Calculated properties

compound	space group	case	method	remark	result
alpha-Al2O3	R-3c	Se on O's site, net spin 1 μB at charge +1 and 0 μB at charge 0	DD-r²SCAN	one charge is never the lowest (negative U); such values missed their lab check	Franck–Condon relaxation energy in charge state +1 after a vertical transition from charge state 0 1.22 eV; Huang–Rhys factor on the q = +1 potential energy surface, starting from the q = 0 structure 18; effective mode energy in charge state +1, one-dimensional +1/0 configuration coordinate 59 meV; Franck–Condon relaxation energy in charge state 0 after a vertical transition from charge state +1 1.30 eV; Huang–Rhys factor on the q = 0 potential energy surface, starting from the q = +1 structure 18; effective mode energy in charge state 0, one-dimensional +1/0 configuration coordinate 64 meV
AlIr	Pm-3m	F_i migration	PBEsol on rescaled r²SCAN geometries	not checked against measurements; the real crystal is probably full of vacancies, unlike this ideal one	migration energy for three-dimensional diffusion excluding zero-point energy 0.35 eV; ZPE-corrected 3D migration barrier (ZPE from r2SCAN) 0.34 eV
amorphous InGaZnO4 (cooled at 270 K/ps)	-	Ga atom (bonded to 4 O at 1.83 to 1.89 Å), defect-free, quenched sample 1	DFT (r2SCAN)	such values missed their lab check; a learned potential made the glass; the sign means little, as η is near 1	NQCC C_Q for Ga-71 12.8 MHz; η (EFG) 0.90
isolated Cd⁰–In⁰ atom pair	-	most stable electronic state found, E = 0 for the dissociated atoms	scalar-relativistic r²SCAN	not checked against measurements	pair potential V(r) at r = 0.35 Å 8953.2 eV; pair potential V(r) at r = 0.4 Å 6188.1 eV; pair potential V(r) at r = 0.45 Å 4480.8 eV; pair potential V(r) at r = 0.5 Å 3341.1 eV; pair potential V(r) at r = 0.6 Å 1905.1 eV; pair potential V(r) at r = 0.7 Å 1094.9 eV
fluorine-terminated silicon (110) with one Si-F bond per top-layer atom	-	etch step (*Si)(*SiF)2SiF + HF(g) → (*SiF)2SiF2 + *SiH (HF breaking the Si-Si back bond), cell area 1.25 nm²	rev-vdW-DF2//r²SCAN+rVV10	not checked against measurements	E_ads = E(surface + reactant) − E(surface) − E(reactant) -0.20 eV; energy of reaction (infinitely separated reactants to product) -0.73 eV
fluorosilicate glass (SiOF) with 7% F (modelled as Si36F8O68)	-	one NO molecule, at one cell's lowest site, centred 3.01 Å from the nearest atom of the undisturbed glass, closest contact N to F 2.92 Å	r²SCAN+rVV10	not checked against measurements; the glass is a bond-switching model; the search can miss sites where the gas takes an electron or reacts	gas insertion energy E_ins (w.r.t. the free gas, negative for binding) -0.27 eV; zero-point correction to the dissolution energy 0.02 eV
low quartz (SiO2)	-	(Ge_Si–O_i) defect complex, charge +1, spin 1/2, about C1 symmetry, nucleus: O with 1 O at 1.31 Å and 1 Ge at 1.93 Å, part of the defect and with the most spin	DD-PBE0 on HSE06 geometries	-	isotropic ¹⁷O HFCC -65.3 MHz; b(¹⁷O) in A∥ = a + 2b -94.3 MHz; N↑ − N↓ in the atom's Voronoi cell 0.522 electrons
AlMe3 adsorbed on Ge(111), with one Cl on each top Ge atom	-	coverage 0.80 per nm², intact	r²SCAN+rVV10	-	E_def,surf 0.00 eV; adsorbate strain energy (distortion/interaction analysis) 0.01 eV; interaction term of the adsorption energy, with adsorbate and surface in their deformed geometries -0.38 eV; change in nonlocal dispersion energy on adsorption -0.24 eV
slab model of the orthorhombic Pca21 HfO2 (111) surface (free-standing, 5 cation layers)	-	polar axis: c, adsorbed H2O: 2 per face, cell area: 45 Å²	r²SCAN+rVV10	not checked against measurements; sensitive to the arrangement of H; the k-mesh can miss a band edge	EA (bulk band edge, positive polar face) 1.44 eV; EA (bulk band edge, negative polar face) 3.08 eV
isolated H⁰–Y⁰ atom pair	-	unrestricted formalism, lowest electronic state obtained	scalar-relativistic r²SCAN	-	net number of unpaired electrons at 0.8 Å 0.00; net number of unpaired electrons at 0.9 Å 0.00; net number of unpaired electrons at 1 Å 0.00; net number of unpaired electrons at 1.1 Å 0.00; net number of unpaired electrons at 1.2 Å 0.00; net number of unpaired electrons at 1.3 Å 0.00
bare (0001)-oriented ruthenium surface	-	surface Ru atom (bonded to 9 Ru, and to 2 C and Ru of the adsorbate; 0.2 Å above the adsorbate-free surface's top heavy atom) beside reacted tricarbonyl(2,3-dimethylbutadiene)ruthenium (split into C8H10O2Ru (on Ru) and CO (on Ru)), θ = 0.99 nm⁻²	r²SCAN ΔSCF on r²SCAN+rVV10 geometries	its lab check passed, but had no case like this; other products may be lower	binding energy of the Ru 3d5/2 photoemission line (zero at the Fermi level, calibrated using one measured line) 279.81 eV; Ru 3d5/2 chemical shift referenced to the substrate's own Ru 3d5/2 line -0.18 eV; initial-state term of ΔE_B(Ru 3d5/2) relative to the substrate line -0.18 eV; Ru 3d5/2 final-state shift vs. the substrate line 0.00 eV
fcc-Rh Σ5 [001]/(310) STGB	-	-	LAK + Landauer transport	the same calculation in r2SCAN missed its lab check	AR 0.504 fΩ m²; average probability of electron reflection 54.6 %; Landauer conductance per unit area 1.082 ×10¹⁵ S/m²
bare Cu(111)	-	reaction HfCp2Cl2 → Hf(C5H5)2Cl* + Cl* (HfCp2Cl2 = dichlorobis(cyclopentadienyl)hafnium) at a full inhibitor layer of acetic acid (bound by AcOH → C2H3O2* + ½ H2; 6.7 per nm²), less one molecule per cell,, 1.48 nm² cell	r²SCAN+rVV10	not checked against measurements; a product has no bond to the surface, and might desorb; the inhibitors move aside, over an unknown barrier	energy of the adsorbed products relative to the separated reactants 0.52 eV
isolated H⁰–Sc⁰ atom pair	-	best candidate found for the electronic ground state	scalar-relativistic r²SCAN	-	energy of the HOMO with the atoms 0.05 Å apart -2.88 eV; energy of the HOMO with the atoms 0.07 Å apart -2.87 eV; energy of the HOMO with the atoms 0.1 Å apart -2.84 eV; energy of the HOMO with the atoms 0.125 Å apart -2.78 eV; energy of the HOMO with the atoms 0.15 Å apart -2.71 eV; energy of the HOMO with the atoms 0.2 Å apart -3.04 eV
monoclinic ZrO2	-	(Si_Zr–H_i) defect complex, lowest-energy configuration for each charge state	hybrid DFT (HSE06)	not checked against measurements	formation enthalpy change ΔH_f of the defect (q = +1, E_F = E_VBM) at -1.5% hydrostatic volumetric strain 84 meV; formation enthalpy change ΔH_f of the defect (q = +1, E_F = E_VBM) at +1.5% hydrostatic volumetric strain -106 meV; formation energy at -2% (001) biaxial strain relative to the unstrained crystal, charge state +1, Fermi level at the valence band maximum -364 meV; formation energy at +2% (001) biaxial strain relative to the unstrained crystal, charge state +1, Fermi level at the valence band maximum 24 meV; change in defect formation energy at -1% strain under uniaxial stress along [100], charge state +1, Fermi level at the VBM -69 meV; change in defect formation energy at +1% strain under uniaxial stress along [100], charge state +1, Fermi level at the VBM 64 meV
amorphous In-Zn mixed oxide with a molar In-to-Zn ratio of 1:3	-	O atom (bonded to 1 In and 3 Zn; 3.40 Å from the defect) at an O vacancy (charge +2; the missing O was bonded to 2 In and 2 Zn; nearest metals In at 2.1 Å, Zn at 2.6 Å, Zn at 2.6 Å, In at 2.7 Å and Zn at 3.2 Å)	DFT (r2SCAN)	not checked against measurements; a learned potential made the glass; includes a lasting rearrangement of the glass; without the cell's charged background, about 0.2 eV higher per unit of positive charge; with the core hole its sign may differ	initial-state O 1s core-level binding energy shift relative to the O average in the defect-free film 0.47 eV; initial-state ΔBE(O 1s) vs. the same atom without the defect 0.12 eV
bare (110)-oriented molybdenum surface	-	B atom (in B2H5; bonded to 3 H and B, and to 3 Mo of the surface) of reacted B2H6 (split into B2H5 (on Mo) and H (on Mo)), θ = 0.89 nm⁻²	RPBE ΔSCF on r²SCAN+rVV10 geometries	not checked against measurements; other products may be lower	B 1s binding energy shift with respect to B bound to 4 H and another B in gaseous B2H6 (adsorbate-free surface's work function added) -3.19 eV
the gas-phase dissociative electron attachment e⁻ + AlH3(SMe2) → AlH2(SMe2) + H⁻	-	-	B2GP-PLYP-D3(BJ)//ωB97X-D3(BJ)	not checked against measurements	thermochemical threshold at 0 K 3.08 eV
IrI3	Fddd	-	optB88-vdW//rev-vdW-DF2	not checked against measurements	formation enthalpy (from solid Ir and I₂ gas) -0.48 eV/atom
the reaction Ti(N(CH3)2)2Cl* + AlH3Cl* → TiH(N(CH3)2)2Cl* + AlH2Cl* on Al-terminated Al3Ti(110)	-	-	rev-vdW-DF2	this method puts whole depositions too far uphill	reaction energy with each species adsorbed separately -0.37 eV
cluster of 3 Rh atoms on TiN(111) where the next N layer is replaced in full by NH	-	-	r²SCAN+rVV10	an idealized termination; this method missed its lab check; reactions weren't searched for, so a lower one may exist	energy of a surface-bond-breaking form relative to the ground-state intact form -1.13 eV
CoSi2	Fm-3m	free-standing 0.75 nm thick (110) film, 4 atomic layers, 300 K, current along [001]	DFT (r2SCAN)	not checked against measurements	ballistic conductance per unit width at E − E_F = -0.2 eV 6.57 G₀/nm; ballistic conductance per unit width at E − E_F = -0.1 eV 6.33 G₀/nm; ballistic conductance per unit width at E − E_F = +0.1 eV 6.78 G₀/nm; ballistic conductance per unit width at E − E_F = +0.2 eV 6.37 G₀/nm
a single Ta adatom on bare TaC(100)	-	-	RPBE	the same calculation in r2SCAN+rVV10 missed its lab check on barriers	adatom migration barrier for hopping in the most favorable direction 0.423 eV
gas-phase reaction Al(NEt2)3 + H2S → Al(NEt2)2(SH) + HNEt2	-	-	r²SCAN-D4//PBE0-D3(BJ)	not checked against measurements; the reactants first form a complex; the barrier from the reactants' complex may be much higher	ΔH^‡ at 298 K for one step, referenced to isolated reactants -22.5 kJ/mol